## monoclinic La6Au2N (space group P21/c)
r²SCAN results
N(E_F) with SOC: 0.87 per eV per atom

## tetragonal ordered YPd2In0.5Ga1.5 (space group P-4m2)
r²SCAN results
In 5p orbital occupancy per atom: 2.2
band center ε_5p − E_F of occupied In states: -3.37 eV
Ga 4s orbital occupancy per atom: 1.2
band center ε_4s − E_F of occupied Ga states: -6.79 eV
Ga 4p orbital occupancy per atom: 2.3
band center ε_4p − E_F of occupied Ga states: -2.98 eV

## Hf4NS5 (space group C2/m)
r²SCAN results
abs. cross section per particle volume (small sphere in water, 400–700 nm): 17 μm²/μm³
abs. cross section per particle volume (small sphere in water, 700–1350 nm): 6.2 μm²/μm³

## α-copper(II) orthovanadate
r²SCAN results
net spin moment: 0.00 μB per atom

## La4Si7 (space group C2221)
r²SCAN results
remark: metallic, and in good metals electrons carry most of the heat
ratio of bulk modulus to shear modulus: 1.74
speed of longitudinal sound waves: 5.27 km/s
transverse speed of sound: 3.00 km/s
mean sound velocity v_m: 3.34 km/s
Debye temperature θ_D: 348 K
minimum phonon thermal conductivity: 0.77 W m⁻¹ K⁻¹

## orthorhombic Sr5Ga2F16 (space group Ccce)
r²SCAN results
m*_h,b: 15 m₀
hole mass along the a-axis: 27 m₀
m*_h,∥c: 48 m₀

## triclinic Li2PaMoO6 (space group P-1)
HSE06 results
calculated minimum direct energy gap: 1.64 eV

## tetragonal Hf4IrSi (space group P4/mcc)
r²SCAN results
calculated bandgap energy: 0.00 eV